[HSE06] amorphous Ga2O3, Cu on Ga's site (remark: this method missed its lab check; a learned potential made the glass): site-to-site standard deviation of the vertical transition level (0 → -1) relative to the valence band maximum = 0.32 eV, site-to-site standard deviation of the vertical transition level (-1 → 0) relative to the valence band maximum = 0.18 eV, site-to-site standard deviation of the vertical transition level (-2 → -1) relative to the valence band maximum = 0.39 eV
[HSE06] Zr0.3333O0.6667 glass, nickel interstitial (remark: this method missed its lab check; a learned potential made the glass; only 2 of 6 sites gave a value): site-to-site standard deviation of the vertical transition level (+3 → +4) relative to the valence band maximum = 0.07 eV
[HSE06] Si–N glass (42.9 at.% Si and 57.1 at.% N), ruthenium-on-silicon substitution (remark: this method missed its lab check in oxides; a learned potential made the glass): site-to-site standard deviation of the vertical transition level (+1 → 0) relative to the valence band maximum = 0.52 eV, site-to-site standard deviation of the vertical transition level (0 → +1) relative to the valence band maximum = 0.07 eV, site-to-site standard deviation of the vertical transition level (0 → -1) relative to the valence band maximum = 0.30 eV, site-to-site standard deviation of the vertical transition level (-1 → 0) relative to the valence band maximum = 0.45 eV, site-to-site standard deviation of the vertical transition level (-1 → -2) relative to the valence band maximum = 0.50 eV
[HSE06] amorphous SnO2, interstitial Ag (remark: this method missed its lab check; a learned potential made the glass; only 3 of 6 sites gave a value): site-to-site standard deviation of the vertical transition level (+3 → +2) relative to the valence band maximum = 0.52 eV
[HSE06] Si0.3636N0.1818O0.4545 glass, chlorine-on-nitrogen substitution (remark: this method missed its lab check in oxides; a learned potential made the glass; HSE06 spreads holes too much in silica; only 3 of 6 sites gave a value): site-to-site standard deviation of the vertical transition level (+2 → +1) relative to the valence band maximum = 0.41 eV
[HSE06] Te0.3333O0.6667 glass, carbon interstitial (remark: this method missed its lab check; a learned potential made the glass; only 3 of 6 sites gave a value; often inside a band): site-to-site standard deviation of the vertical transition level (+3 → +4) relative to the valence band maximum = 0.19 eV
[HSE06] Al0.25Hf0.125O0.625 glass, copper-on-hafnium substitution (remark: this method missed its lab check; a learned potential made the glass): site-to-site standard deviation of the vertical transition level (0 → -1) relative to the valence band maximum = 0.40 eV
[HSE06] Hf0.3333O0.6667 glass, cobalt interstitial (remark: this method missed its lab check; a learned potential made the glass; only 2 of 5 sites gave a value): site-to-site standard deviation of the vertical transition level (+4 → +3) relative to the valence band maximum = 1.86 eV
[HSE06] amorphous Sc2O3, interstitial Cu (remark: this method missed its lab check; a learned potential made the glass; often inside a band): site-to-site standard deviation of the vertical transition level (+2 → +3) relative to the valence band maximum = 0.17 eV
[HSE06] Zr0.1818Al0.1818O0.6364 glass, silver interstitial (remark: this method missed its lab check; a learned potential made the glass): site-to-site standard deviation of the vertical transition level (+3 → +2) relative to the valence band maximum = 1.61 eV
[HSE06] Sr0.2Ti0.2O0.6 glass, aluminum interstitial (remark: this method missed its lab check; a learned potential made the glass; only 3 of 6 sites gave a value): site-to-site standard deviation of the vertical transition level (+2 → +3) relative to the valence band maximum = 0.53 eV